First-principles data

According to rev-vdW-DF2, O2 on Al-terminated Ni2Al3(10-11) (remark: this method missed its lab check on binding energies; some starts fell apart, so it may be short-lived) has a harmonic-oscillator adsorption free energy at 10 Pa, 200 °C of -2.74 eV, a harmonic-oscillator adsorption free energy at 10 Pa, 300 °C of -2.50 eV and a harmonic-oscillator adsorption free energy at 10 Pa, 400 °C of -2.25 eV.
At the LAK ΔSCF on r²SCAN geometries level, an In atom (neighbours O at 2.08, 2.10, 2.12, 2.18 and 2.23 Å; nearest metal Ga at 2.98 Å; 2.53 Å from the defect) at an O vacancy (charge +2; the missing O was bonded to 1 In, 1 Ga and 2 Zn; nearest metals Zn at 1.9 Å, Ga at 2.0 Å, Zn at 2.4 Å, In at 2.5 Å and Ga at 3.2 Å) in amorphous InGaZnO4 (remark: not checked against measurements; a learned potential made the glass; without the cell's charged background, about 0.2 eV higher per unit of positive charge) shows a core-electron binding energy shift ΔCEBE of In 3d from the In mean in the defect-free film of 0.13 eV.
According to r²SCAN+rVV10, Zn_5 adsorbed on the (2×1) O/W(110) surface with 0.50 ML O in triply coordinated sites (before reaction with the surface) (remark: this method missed its lab check; a larger cell may hold a lower, longer shape; the flat form isn't level) has an energy change on going from the flat-lying to the heaped or upright form of 0.34 eV.
At the r²SCAN+rVV10 level, the reaction HF(g) → F(surface) + 1/2 H2(g) on Ag(100) + 18.1 F/nm² (adsorbed on the bare surface) (1.33 nm² supercell) (remark: this method missed its lab check; a rebuilt layer, which a real surface needn't reach) shows a mean differential reaction energy over the range from zero to this coverage of 0.15 eV.
At the HSE06 on r²SCAN+rVV10 geometries level, the P21/c monoclinic phase of HfO2 with Y dopants on 6.25% of cation sites and Ta co-dopants on 6.25% (coherent with the (001) plane of the polar phase at 0% biaxial strain, in its own most stable orientation, one SQS supercell (Hf28Y2Ta2O64)) (remark: not checked against measurements) shows an E_HOMO − E_HOMO(polar Pca2_1 film), anion-aligned of -0.05 eV and an anion-aligned conduction band edge, with the polar Pca21 film's conduction band edge as zero of -0.11 eV.
At the rev-vdW-DF2 level, the reaction cyclo[C(CC)CHCHCHCH]* → CHCHCHCHCCC* on Mo(110) precovered with 10.7 O per nm² (supercell area of 1.12 nm²) (remark: the layer has a lower arrangement that the search missed; the barrier may be far too high, as the path may not begin at the reactant's lowest pose; the layer rearranges into a higher form than its reference, and a lower one may exist) shows a C–C distance at the transition state (breaking bond) of 2.00 Å, a magnitude of the imaginary vibrational wavenumber at the saddle point, slab kept rigid of 383 cm-1, a transition-state net Bader charge of the adsorbate of -1.52 e and a ΔZPE‡ (forward) of -0.08 eV.
According to DFT-PBEsol, the band of the O-H stretch of OH bonded to Si (one mode per cell) at the reacting site after the step O-HfCl3* + HCOOH → O-HfCl2(O2CH)* + HCl (earlier: HfCl4 binds at O-H and loses Cl as HCl) on α-cristobalite SiO2(101) with 4.9 single silanols per nm² (1.6 nm² cell) (remark: not checked against measurements; another conformer than in r2SCAN+rVV10; the product may have lower forms) has a surface-normal component of the infrared intensity per cell of 1.6 km/mol.
At the harmonic transition-state theory on r²SCAN+rVV10//rev-vdW-DF2 level, the reaction CHC(O)O* → CO2* + CH* on Pt(111) (remark: the same calculation in rev-vdW-DF2 missed its lab check on barriers) shows a log10 k_fwd (s⁻¹) at 200 °C of 6.8, a log10 k_fwd (s⁻¹) at 300 °C of 8.0, a log10 k_fwd (s⁻¹) at 400 °C of 8.9 and a 300 °C reverse rate constant per site at unit coverages, log10(k/s⁻¹) of -4.3.